| compound | space group | system | functional | remark | result |
|---|---|---|---|---|---|
| AgBiSeTe | R3m | -1.2% biaxial strain in the (11-20) plane | GGA-PBEsol | doubtful: the k-points may have missed a band edge, or a crossing of bands | average electron effective mass 0.34 mₑ |
| trigonal Pt₃TeSe₅ | P3m1, #156 | biaxial ε_∥ = +1.5%, (0001) plane | PBE+D3(BJ) | - | energy relative to the unstrained structure 5.071 meV/atom; mean in-plane normal stress in the tension-positive convention 2.678 GPa |
| ordered SnS₁.₂₅Te₀.₅Se₀.₂₅ | - | nanosheet, under an in-plane biaxial strain of +0.5% | GGA-PBE | - | electron work function 5.15 eV |
| orthorhombic ordered In₀.₆₂₅Ga₀.₃₇₅ | Pmmm, #47 | +4.5% [001]/[010] shear strain | GGA-PBEsol | - | calculated E_g 0.00 eV |